amorphous InGaZnO₄, O atom (bonded to 1 In and 2 Ga; 3.10 Å from the defect) at an O vacancy (charge +2; the missing O was bonded to 2 In, 1 Ga and 1 Zn; nearest metals In at 2.3 Å, In at 2.3 Å, Zn at 2.5 Å, Ga at 2.9 Å and Ga at 3.2 Å)
functional: HSE06 on r2SCAN geometries
remark: such values missed their lab check; a learned potential made the glass
oxygen-17 quadrupolar coupling C_Q: 4.45 MHz